DFT results

Formula	Space group	Method	Range-separation parameter μ [Å⁻¹]
AlPO<sub>4</sub>	No. 215	a fit to the RPA's screening (on r2SCAN's bands)	1.52
MgGeO3	P63/mmc	a fit to the RPA's screening (on r2SCAN's bands)	1.44